{"formula": "orthorhombic Co2MoHf3Ge3", "sg": "No. 38", "xc": "r2SCAN", "K0 [GPa]": 182}